Simulation summary

Formula; System; Functional; Remark; Result
4H-SiC(000-1), with one H on each top C atom, after replacing 12.2 H per nm² by Br; reaction H(surface) + 1/2 Br2(g) → Br(surface) + 1/2 H2(g), 0.98 nm² cell; HSE06//r2SCAN+rVV10; "r2SCAN+rVV10 missed its lab check on metals; a rebuilt layer, which a real surface needn't reach; on the hexagonally stacked one of this polytype's two terraces"; mean energy change of the reaction on going from zero to this coverage 1.11 eV
Br-substituted rutile GeO2(110) (initially bare, 0.9 O/nm² replaced, 2 Br per O); reaction O(surface) + Br2(g) → 2 Br(surface) + 1/2 O2(g), 1.07 nm^2 surface supercell; HSE06//r2SCAN+rVV10; "not checked against measurements; sensitive to the slab's thickness"; mean energy change of the reaction on going from zero to this coverage 0.59 eV
GaN(10-10), with one OH on each top Ga and one H on each top N, after replacing 1.0 OH per nm² by Cl; reaction OH(surface) + HCl(g) → Cl(surface) + H2O(g), 0.99 nm² cell; HSE06//r2SCAN+rVV10; not checked against measurements; mean energy change of the reaction on going from zero to this coverage -0.55 eV
H-capped Ge(100)-(2×1) dimer surface, one H per dimer atom, after Br substitution of 6.3 H per square nanometre; reaction H(surface) + HBr(g) → Br(surface) + H2(g), 1.28 nm^2 surface supercell; HSE06//r2SCAN+rVV10; r2SCAN+rVV10 missed its lab check on metals; "mean energy change of the reaction on going from zero to this coverage -0.58 eV; coverage-averaged reaction energy, 4.7 nm⁻² → this coverage -0.47 eV"
initially bare cubic TaN(100), after adsorbing 20.8 F per nm²; reaction F(g) → F(surface), 0.77 nm² cell; RPBE//r2SCAN+rVV10; "not checked against measurements; a rebuilt layer, which a real surface needn't reach; r2SCAN+rVV10's magnetism here may be an artefact; the slab may be too thin; the starting surface has a lower form"; mean energy change of the reaction on going from zero to this coverage -5.17 eV
initially bare Si(100), with buckled dimers (p(2×2)), after adsorbing 13.5 N per nm²; reaction 1/2 N2(g) → N(surface), 1.18 nm² cell; r2SCAN+rVV10; "this method missed its lab check on metals; a rebuilt layer, which a real surface needn't reach"; "mean energy change of the reaction on going from zero to this coverage -1.70 eV; coverage-averaged reaction energy, 10.2 nm⁻² → this coverage -2.12 eV"
Si0.5Ge0.5(100) with the buckled-dimer p(2×2) reconstruction, originally bare, with an adsorbed Cl density of 8.2 atoms nm⁻²; reaction HCl(g) → Cl(surface) + 1/2 H2(g), 1.23 nm^2 surface supercell; rev-vdW-DF2//r2SCAN+rVV10; "r2SCAN+rVV10 missed its lab check on metals; a rebuilt layer, which a real surface needn't reach; one random arrangement of the alloy"; mean energy change of the reaction on going from zero to this coverage -1.26 eV
(2×1) O/W(110) surface (1/2 ML O in 3-fold hollows) with an additional 10.6 adsorbed F per nm²; reaction 1/2 F2(g) → F(surface), 1.13 nm^2 surface supercell; rev-vdW-DF2//r2SCAN+rVV10; "r2SCAN+rVV10 missed its lab check; a rebuilt layer, which a real surface needn't reach"; "mean energy change of the reaction on going from zero to this coverage -3.49 eV; coverage-averaged reaction energy, 7.1 nm⁻² → this coverage -3.21 eV"